Computed values

According to LC-ωPBE-D3(BJ)/SMD//B3LYP-D4, Ga–N bond scission in Ga(OH)F(H2O)-NHGa(OH)2(H2O), a molecular model of GaN, via acidic hydrolysis with H3O⁺ in water (3 further explicit waters, etchant at 1 mol/L, hydrolysis) (remark: this method missed its lab check; the metal has fewer neighbors than in many solids, so may react far more easily than its film; the metal may hold too few waters; ωB97M-V's barriers on metals are below measured ones; forms with a further bridge, which can be much lower, were left out) has a Gibbs energy barrier at 25 °C (largest rise from the reactants or any minimum reached first) of 67.8 kJ/mol and a log10 of the Eyring rate per bond in s⁻¹ (25 °C, 1 mol/L of etchant) of 0.9.
At the PBE0-D3(BJ)/SMD//B3LYP-D4 level, the hydrolytic cleavage of Si(CH3)(OH)2-OH (model cluster for low-k SiOCH) at its Si–O bond with the aid of H3PO4 in aqueous medium (3 further explicit waters, etchant at 1 mol/L, an alternative to the lowest path found, direct path with no adduct) (remark: this method missed its lab check) shows a Gibbs energy barrier at 25 °C (largest rise from the reactants or any minimum reached first) of 84.3 kJ/mol.
According to LC-ωPBE-D3(BJ)/SMD//B3LYP-D4, the Si-O bond-breaking step in wet etching of SiO2 (modeled by the Si(OH)2F-OSi(OH)3 cluster) by liquid water (1 further explicit water, in pure water, an alternative to the lowest path found, associative path) (remark: this method missed its lab check) has a Gibbs energy barrier at 25 °C (largest rise from the reactants or any minimum reached first) of 80.9 kJ/mol.
According to PBE0-D3(BJ)/SMD//B3LYP-D4, the aqueous cleavage of the Si-Si bond of Si(OH)3-SiH2PH2 (a cluster model of phosphorus-doped silicon) by water (3 further explicit waters, in pure water, associative path) (remark: this method missed its lab check) has a Gibbs energy barrier at 25 °C (largest rise from the reactants or any minimum reached first) of 91.8 kJ/mol and a log10 of the Eyring rate per bond in s⁻¹ (25 °C, in pure water) of -3.3.
According to DLPNO-CCSD(T)/CBS//B3LYP-D4 plus ωB97M-V/SMD solvation, Si-Si bond oxidation in an aqueous medium with ClO⁻ as the oxidant (silicon represented by a SiH(OH)2-SiH3 cluster) (3 further explicit waters, etchant at 1 mol/L, multistep oxidation) (remark: this method missed its lab check; only the oxidant's O transfer was searched, and its Cl transfer may be much faster) has a Gibbs energy barrier at 25 °C (largest rise from the reactants or any minimum reached first) of 37.3 kJ/mol and a log10 of the Eyring rate per bond in s⁻¹ (25 °C, 1 mol/L of etchant) of 6.3.
According to LC-ωPBE-D3(BJ)/SMD//B3LYP-D4, the aqueous cleavage of the Ti-O bond of TiF3-OTi(OH)3 (a cluster model of TiO2) by H3PO4 (3 further explicit waters, etchant at 1 mol/L, an alternative to the lowest path found, a path on which the metal first binds the new group) (remark: this method missed its lab check; the metal has fewer neighbors than in many solids, so may react far more easily than its film; the metal may hold too few waters; ωB97M-V's barriers on metals are below measured ones; forms with a further bridge, which can be much lower, were left out) has a Gibbs energy barrier at 25 °C (largest rise from the reactants or any minimum reached first) of 50.8 kJ/mol.
At the r²SCAN-D4/SMD//B3LYP-D4 level, the aqueous oxidation of the Si-H bond of Si(SiH3)3-H (a cluster model of silicon) by H2O2 (2 further explicit waters, etchant at 1 mol/L, multistep oxidation) (remark: this method missed its lab check) shows a Gibbs energy barrier at 25 °C (largest rise from the reactants or any minimum reached first) of 118.7 kJ/mol and a log10 of the Eyring rate per bond in s⁻¹ (25 °C, 1 mol/L of etchant) of -8.0.
At the ωB97M-V/C-PCM//B3LYP-D4 level, aqueous-phase HF2⁻ attack cleaving the Ge–N linkage of the GeF3-NHGe(OH)3 cluster representing an oxidized germanium nitride surface (3 further explicit waters, etchant at 1 mol/L, associative path) (remark: this method missed its lab check) shows a Gibbs energy barrier at 25 °C (largest rise from the reactants or any minimum reached first) of 40.0 kJ/mol and a log10 of the Eyring rate per bond in s⁻¹ (25 °C, 1 mol/L of etchant) of 5.8.
At the ωB97M-V/C-PCM//B3LYP-D4 level, Si-Si bond oxidation in an aqueous medium with HO2⁻ as the oxidant (silicon represented by a SiF3-SiH2F cluster) (3 further explicit waters, etchant at 1 mol/L, multistep oxidation) (remark: this method missed its lab check) shows a Gibbs energy barrier at 25 °C (largest rise from the reactants or any minimum reached first) of 46.8 kJ/mol and a log10 of the Eyring rate per bond in s⁻¹ (25 °C, 1 mol/L of etchant) of 4.6.
At the LC-ωPBE-D3(BJ)/SMD//B3LYP-D4 level, Si–N bond scission by NH4⁺/HF2⁻ in water for the Si(NH2)(OH)2-NHSiH3 cluster model of silicon nitride (3 further explicit waters, etchant at 1 mol/L, its parts already together, a second alternative to the lowest path found, associative path) (remark: this method missed its lab check; ωB97M-V's Si-N barriers are far below those from measured etch rates) shows a Gibbs energy barrier at 25 °C (largest rise from the reactants or any minimum reached first) of 52.4 kJ/mol.
At the r²SCAN-D4/SMD//B3LYP-D4 level, the aqueous cleavage of the Si-O bond of SiF-O at a bridgehead of the cage Si(OSiH2O)3SiH (a cluster model of SiO2) by F⁻ (3 further explicit waters, etchant at 1 mol/L, associative path) (remark: this method missed its lab check) shows a Gibbs energy barrier at 25 °C (largest rise from the reactants or any minimum reached first) of 45.2 kJ/mol and a log10 of the Eyring rate per bond in s⁻¹ (25 °C, 1 mol/L of etchant) of 4.9.
At the ωB97M-V/SMD//B3LYP-D4 level, HF2⁻-mediated scission of the B–N bond in B(NH2)2–NHB(NH2)2 in water (boron nitride cluster model) (3 further explicit waters, etchant at 1 mol/L, associative path) (remark: this method missed its lab check) shows a Gibbs energy barrier at 25 °C (largest rise from the reactants or any minimum reached first) of 58.7 kJ/mol, a log10 of the Eyring rate per bond in s⁻¹ (25 °C, 1 mol/L of etchant) of 2.5 and a log10 of the second-order Eyring rate constant per bond in L mol⁻¹ s⁻¹ (25 °C, dilute limit) of 2.5.
According to PBE0-D3(BJ)/SMD//B3LYP-D4, oxidation of the Si-H bond of Si(GeH3)3-H (SiGe cluster model) by H2O2(aq) with NH3(aq) (3 further explicit waters, etchant at 1 mol/L, its parts already together, multistep oxidation) (remark: this method missed its lab check) has a Gibbs energy barrier at 25 °C (largest rise from the reactants or any minimum reached first) of 103.9 kJ/mol and a log10 of the Eyring rate per bond in s⁻¹ (25 °C, 1 mol/L of preassociated etchant) of -5.4.
According to ωB97M-V/C-PCM//B3LYP-D4, the aqueous cleavage of the Ge-Ge bond of Ge(OGeH3)2(GeH3)-GeH3 (a cluster model of germanium under its native oxide) by water (3 further explicit waters, in pure water, associative path) (remark: this method missed its lab check; ωB97M-V's barriers for Ge and SiGe are far above those from measured etch rates) has a Gibbs energy barrier at 25 °C (largest rise from the reactants or any minimum reached first) of 146.4 kJ/mol and a log10 of the Eyring rate per bond in s⁻¹ (25 °C, in pure water) of -12.9.
According to ωB97M-V/C-PCM//B3LYP-D4, silicon oxidation by aqueous H2O2 in the cluster approximation (Si-Si bond of Si(SiH3)(OH)2-SiH3) (4 further explicit waters, etchant at 1 mol/L, an alternative to the lowest path found, multistep oxidation) (remark: this method missed its lab check) has a Gibbs energy barrier at 25 °C (largest rise from the reactants or any minimum reached first) of 106.7 kJ/mol.
At the ωB97M-V/C-PCM//B3LYP-D4 level, the Si-H cleavage reaction between the HF2⁻ anion and the native oxide layer on Si in aqueous media (cluster model: Si(OSiH3)2(SiH3)-H) (3 further explicit waters, etchant at 1 mol/L, associative path) (remark: this method missed its lab check) shows a Gibbs energy barrier at 25 °C (largest rise from the reactants or any minimum reached first) of 62.9 kJ/mol and a log10 of the Eyring rate per bond in s⁻¹ (25 °C, 1 mol/L of etchant) of 1.8.
At the PBE0-D3(BJ)/SMD//B3LYP-D4 level, the aqueous cleavage of the Si-N bond of Si(NH2)2(OH)-NH2 (a cluster model of silicon nitride) by water (3 further explicit waters, in pure water, a second alternative to the lowest path found, associative path) (remark: this method missed its lab check; ωB97M-V's Si-N barriers are far below those from measured etch rates) shows a Gibbs energy barrier at 25 °C (largest rise from the reactants or any minimum reached first) of 55.7 kJ/mol.
At the ωB97M-V/SMD//B3LYP-D4 level, the breaking of the Si-N bond by OH⁻(aq) in SiN_x modeled as the cluster Si(NH2)2F-NHSiH3 (6 further explicit waters, etchant at 1 mol/L, an alternative to the lowest path found, associative path) (remark: this method missed its lab check; ωB97M-V's Si-N barriers are far below those from measured etch rates) shows a Gibbs energy barrier at 25 °C (largest rise from the reactants or any minimum reached first) of 45.3 kJ/mol.
According to r²SCAN-D4/SMD//B3LYP-D4, the breaking of the Si-N bond by OH⁻(aq) in SiN_x modeled as the cluster Si(OH)3-NHSiH3 (6 further explicit waters, etchant at 1 mol/L, an alternative to the lowest path found, associative path) (remark: this method missed its lab check; ωB97M-V's Si-N barriers are far below those from measured etch rates) has a Gibbs energy barrier at 25 °C (largest rise from the reactants or any minimum reached first) of 62.1 kJ/mol.
According to PBE0-D3(BJ)/SMD//B3LYP-D4, the aqueous SiF3-N(CH3)2 + H3PO4 reaction (Si–N cleavage, SiCN cluster model) (3 further explicit waters, etchant at 1 mol/L, an alternative to the lowest path found, associative path) (remark: this method missed its lab check; ωB97M-V's Si-N barriers are far below those from measured etch rates) has a Gibbs energy barrier at 25 °C (largest rise from the reactants or any minimum reached first) of 71.4 kJ/mol.
According to LC-ωPBE-D3(BJ)/SMD//B3LYP-D4, Si-Si bond oxidation in an aqueous medium with HO2⁻ as the oxidant (silicon represented by a SiH2(SiH3)-SiH3 cluster) (2 further explicit waters, etchant at 1 mol/L, an alternative to the lowest path found, multistep oxidation) (remark: this method missed its lab check) has a Gibbs energy barrier at 25 °C (largest rise from the reactants or any minimum reached first) of 84.9 kJ/mol.
According to ωB97M-V/SMD//B3LYP-D4, the aqueous cleavage of the Si-O bond of Si(NH2)(OH)2-OSiH3 (a cluster model of silicon oxynitride) by H2PO4⁻ (3 further explicit waters, etchant at 1 mol/L, an alternative to the lowest path found, associative path) (remark: this method missed its lab check) has a Gibbs energy barrier at 25 °C (largest rise from the reactants or any minimum reached first) of 83.7 kJ/mol.
According to PBE0-D3(BJ)/SMD//B3LYP-D4, the OH⁻/N(CH3)4⁺ etching of the Ge-H bond of the Ge(SiH3)3-H cluster (model for SiGe) in water (3 further explicit waters, etchant at 1 mol/L, its parts already together, an alternative to the lowest path found, associative path) (remark: this method missed its lab check; rough, as a constrained structure stands in for a saddle; ωB97M-V's barriers for Ge and SiGe are far above those from measured etch rates) has a Gibbs energy barrier at 25 °C (largest rise from the reactants or any minimum reached first) of 125.1 kJ/mol.
At the ωB97M-V/SMD//B3LYP-D4 level, the aqueous cleavage of the Si-O bond of Si(OH)-O at a bridgehead of the cage Si(OSiH2O)3SiH (a cluster model of SiO2) by water (3 further explicit waters, in pure water, an alternative to the lowest path found, associative path) (remark: this method missed its lab check; rough, as a constrained structure stands in for a saddle) shows a Gibbs energy barrier at 25 °C (largest rise from the reactants or any minimum reached first) of 94.6 kJ/mol.